Cs2Pa3OsO12 (R-3m) by DFT-r2SCAN → spin polarisation of current 100 %
Rb2U2TiSe6 (C2/m) by r²SCAN+rVV10 → spin polarisation of current 100 %